Formula	Symmetry	Theory	Hydrostatic bulk modulus [GPa]
barium cadmium tantalate (Ba3CdTa2O9)	P-3m1, no. 164	r²SCAN	146
V15Au	Pmmm, no. 47	r²SCAN	194